{"formula": "amorphous InGaZnO4 generated with a cooling rate of 270 K/ps", "case": "O atom (bonded to 3 In and 1 Zn; to 4 In and 1 Zn without the defect; 3.42 Å from the defect) at interstitial H (charge -1; as a hydroxyl; nearest metals Zn at 2.4 Å, Zn at 2.5 Å, In at 2.7 Å, In at 2.8 Å and Ga at 3.2 Å)", "xc": "HSE06 on r2SCAN geometries", "remark": "such values missed their lab check; a learned potential made the glass; metals trap two of the electrons, and in HSE06 such forms are almost never as stable as charge +1", "¹⁷O quadrupole coupling constant (C_Q) [MHz]": 4.53}
{"formula": "a-In–Ga–Zn–O with cation ratio In:Ga:Zn = 4:2:3", "case": "O atom (bonded to 2 In and 2 Zn; 3.24 Å from the defect) at an O vacancy holding one H (charge +1; as H on metal; the missing O was bonded to 3 In and 1 Zn; nearest metals In at 2.1 Å, In at 2.3 Å, Zn at 2.4 Å, In at 2.7 Å and Zn at 3.1 Å)", "xc": "LAK on r2SCAN geometries", "remark": "such values missed their lab check; a learned potential made the glass", "¹⁷O quadrupole coupling constant (C_Q) [MHz]": 2.23}
{"formula": "amorphous In-Ga-Zn oxide (In:Ga:Zn = 1:3:2)", "case": "O atom (bonded to 2 Ga and 1 Zn; 3.99 Å from the defect) at interstitial H (charge -1; as H on metal; nearest metals Zn at 1.8 Å, In at 1.9 Å, Ga at 2.7 Å, In at 3.2 Å and Ga at 3.2 Å)", "xc": "HSE06 on r2SCAN geometries", "remark": "such values missed their lab check; a learned potential made the glass; usually not the lowest form at this charge", "¹⁷O quadrupole coupling constant (C_Q) [MHz]": 6.58}
{"formula": "amorphous In-Ga-Zn oxide (In:Ga:Zn = 1:2:1)", "case": "O atom (bonded to 1 In and 2 Ga; to 1 In, 2 Ga and 1 Zn without the defect; 3.45 Å from the defect) at interstitial H (charge +1; as a hydroxyl; nearest metals Zn at 2.3 Å, Ga at 2.5 Å, In at 2.7 Å, Zn at 2.8 Å and Ga at 3.0 Å)", "xc": "HSE06 on r2SCAN geometries", "remark": "such values missed their lab check; a learned potential made the glass; includes a lasting rearrangement of the glass", "¹⁷O quadrupole coupling constant (C_Q) [MHz]": 6.64}
{"formula": "In-Zn-O in the amorphous phase (In:Zn at. ratio 5:1)", "case": "O atom (bonded to 3 In; 1.34 Å from the defect) at interstitial H (charge -1; as a hydroxyl; nearest metals In at 2.7 Å, In at 2.8 Å, In at 2.8 Å, In at 2.8 Å and In at 2.9 Å)", "xc": "DFT-r2SCAN", "remark": "such values missed their lab check; a learned potential made the glass; metals trap two of the electrons, and in HSE06 such forms are almost never as stable as charge +1; includes a lasting rearrangement of the glass; the sign means little, as η is near 1", "¹⁷O quadrupole coupling constant (C_Q) [MHz]": 1.31, "quadrupolar asymmetry parameter ηQ": 0.96}
{"formula": "a-In–Ga–Zn–O with cation ratio In:Ga:Zn = 2:1:2", "case": "O atom (neighbours Zn at 1.90 Å (which has 4 O), Zn at 2.05 Å (4 O), In at 2.14 Å (6 O); 2.98 Å from the defect) at an O vacancy (charge +2; the missing O was bonded to 1 In, 1 Ga and 1 Zn; nearest metals Zn at 2.3 Å, Ga at 2.7 Å, In at 3.0 Å, In at 3.1 Å and Ga at 3.4 Å)", "xc": "DFT-r2SCAN", "remark": "such values missed their lab check; a learned potential made the glass", "¹⁷O quadrupole coupling constant (C_Q) [MHz]": -3.07, "quadrupolar asymmetry parameter ηQ": 0.67}
{"formula": "In-Ga-O in the amorphous phase (In:Ga at. ratio 1:1)", "case": "O atom (bonded to 1 In and 2 Ga; 2.76 Å from the defect) at an O vacancy holding one H (charge -1; as H on metal; the missing O was bonded to 3 In; nearest metals In at 1.6 Å, In at 2.1 Å, Ga at 3.1 Å, In at 3.5 Å and In at 3.6 Å)", "xc": "DFT-r2SCAN", "remark": "such values missed their lab check; a learned potential made the glass; it may ionize in a larger cell; metals trap two of the electrons, and in HSE06 such forms are almost never as stable as charge +1", "¹⁷O quadrupole coupling constant (C_Q) [MHz]": 6.14, "quadrupolar asymmetry parameter ηQ": 0.20}
{"formula": "amorphous In-Ga-Zn oxide (In:Ga:Zn = 3:1:1)", "case": "O atom (bonded to 2 In and 1 Zn; 2.84 Å from the defect) at an O vacancy (charge +2; the missing O was bonded to 2 In and 2 Zn; nearest metals In at 2.0 Å, Zn at 2.3 Å, Zn at 2.3 Å, In at 3.0 Å and Zn at 3.4 Å)", "xc": "DFT-r2SCAN", "remark": "such values missed their lab check; a learned potential made the glass; includes a lasting rearrangement of the glass", "¹⁷O quadrupole coupling constant (C_Q) [MHz]": 4.13, "quadrupolar asymmetry parameter ηQ": 0.37}